Computed values

When AlAgLa4 (space group #123) is calculated with DFT-PBEsol, the near-Fermi-level density of states (DOS, window half-width ≈ 0.4 eV) is 1.109 states/eV per atom.